Simulation summary

The (111) surface of Ba2ZrTaO6 [Fm-3m] (ending in half a plane of Zr over BaO3) was studied in r²SCAN, where its WF equals 3.20 eV.
clinopyroxene CaFeGe2O6 was studied in r2SCAN+U, where its net magnetic moment μ equals 0.00 μB/atom.
Within r²SCAN, a neutral Be vacancy in zinc-blende BeSe [F-43m] (Be-rich) is found to have a defect formation energy (no ionic relaxation) of 4.07 eV and a Δμ_tot of 2 μB.
A (110) slab of La3NbO7 [Cmcm] (terminated by a half-occupied layer of O, with O beneath, from the bulk band edges) was studied in r²SCAN, where its ionization potential equals 5.68 eV.